First-principles data

amorphous oxide with a metal composition of In:Ga:Zn = 1:1:2, O atom (bonded to 3 In; 3.09 Å from the defect) at an O vacancy holding one H (charge +1; as H on metal; the missing O was bonded to 1 In, 1 Ga and 2 Zn; nearest metals Zn at 1.9 Å, Zn at 1.9 Å, In at 2.3 Å, Ga at 2.9 Å and Ga at 3.6 Å) by HSE06 on r2SCAN geometries (remark: such values missed their lab check; a learned potential made the glass) -> quadrupole coupling C_Q of ¹⁷O 3.18 MHz
the gas-phase reaction Rh(acac)(C4H6) → Rh(C4H6) + acac, C4H6: butadiene, acac: acetylacetonato by a collision-limit estimate on CCSD(T)//PBE0-D3(BJ) (remark: not checked against measurements) -> log10 of an upper bound on the high-pressure rate constant in s⁻¹ (200 °C) -27.6, log10 of an upper bound on the high-pressure rate constant in s⁻¹ (300 °C) -19.1, log10 of an upper bound on the high-pressure rate constant in s⁻¹ (400 °C) -13.0